With r2SCAN+rVV10, we obtain for a tetragonal P4mm KNbO3(001) ferroelectric capacitor with V(001) electrodes under short-circuit boundary conditions (16 cation planes thick, ending in NbO2 below and KO above, bcc V strained to fit the film, abrupt single-domain model, polarized away from the top interface, planes counted from the interface that the polarization points away from) (remark: not checked against measurements; the electrode is strained by up to 5.8%) a mean cation Bader charge in cation plane 13 of 0.83 e, a mean cation Bader charge in cation plane 14 of 2.83 e, a mean cation Bader charge in cation plane 15 of 0.84 e and a mean cation Bader charge in cation plane 16 of 1.98 e.